First-principles data

Compound & System & Theory & Remark & C_Q(¹⁷O) [MHz] \\
\hline
InGaZnO$_4$ (amorphous, low density, 4.75 g/cm³) & O atom (bonded to 3 In and 1 Zn; 2.59 Å from the defect) at interstitial H (charge -1; as H on metal; nearest metals In at 1.8 Å, Ga at 2.8 Å, In at 3.1 Å, In at 3.1 Å and Zn at 3.2 Å) & HSE06 on r2SCAN geometries & such values missed their lab check; a learned potential made the glass; usually not the lowest form at this charge & 3.89 \\